Computed values

Calculations on La$_{2}$IrSn$_{2}$ [C2/m, No. 12] with DFT-r2SCAN yield a states at Fermi level with spin-orbit coupling of 0.69 per eV per atom.
With r2SCAN+rVV10, we obtain for LaSn$_{2}$Te$_{4}$ [Cmcm, No. 63] a states at Fermi level with spin-orbit coupling of 0.48 per eV per atom.
Calculations on HfCuZn2 [F-43m] with DFT-r2SCAN yield a states at Fermi level with spin-orbit coupling of 0.31 per eV per atom and a cohesive energy with spin-orbit coupling of 3.39 eV/atom.
With r2SCAN+U, we obtain for SrV2SbO8 [C2/m] a states at Fermi level with spin-orbit coupling of 0.22 per eV per atom.